NaLiI2 (Pna2_1) by r2SCAN+rVV10 => volumetric mass density 3.17 g/cm^3, energy relative to competing phases 57 meV atom⁻¹, cohesive energy (E_coh) 2.78 eV per atom
La4Pt2Au (I-42d) by r²SCAN => volumetric mass density 9.66 g/cm^3, energy relative to competing phases 33 meV atom⁻¹, cohesive energy (E_coh) 5.34 eV per atom, density of states at the Fermi level 1.19 per eV per atom
MgPtTe (F-43m) by r²SCAN => volumetric mass density 8.98 g/cm^3, cohesive energy (E_coh) 3.95 eV per atom, density of states at the Fermi level 0.135 per eV per atom
ErScO3 (R-3) by r²SCAN => volumetric mass density 6.77 g/cm^3, energy relative to competing phases 56 meV atom⁻¹
Li3AlF6 (R3) by r²SCAN => volumetric mass density 2.92 g/cm^3, cohesive energy (E_coh) 4.83 eV per atom
pekovite (SrSi2B2O8) by r2SCAN+rVV10 => volumetric mass density 3.43 g/cm^3, energy relative to competing phases -14 meV atom⁻¹, cohesive energy (E_coh) 6.66 eV per atom
LiPd2Al (I4/mmm) by r²SCAN => volumetric mass density 7.65 g/cm^3, energy relative to competing phases -42 meV atom⁻¹, cohesive energy (E_coh) 4.15 eV per atom, density of states at the Fermi level 0.27 per eV per atom
SrGa2I4 (Cmmm) by r2SCAN+rVV10 => volumetric mass density 4.44 g/cm^3, energy relative to competing phases 81 meV atom⁻¹, cohesive energy (E_coh) 2.95 eV per atom
GeWO4 (Cc) by r2SCAN+D4 => volumetric mass density 6.86 g/cm^3
MgZnGe2Te4 (P3m1) by r2SCAN+rVV10 => volumetric mass density 5.29 g/cm^3, energy relative to competing phases 81 meV atom⁻¹, cohesive energy (E_coh) 3.05 eV per atom
Na3Ir(NO2)6 (R-3m) by r²SCAN => volumetric mass density 3.33 g/cm^3, energy relative to competing phases 72 meV atom⁻¹, cohesive energy (E_coh) 4.08 eV per atom
Sr2Tl3Pb3 (P-6m2) by GGA-PBEsol => volumetric mass density 9.83 g/cm^3, density of states at the Fermi level 0.40 per eV per atom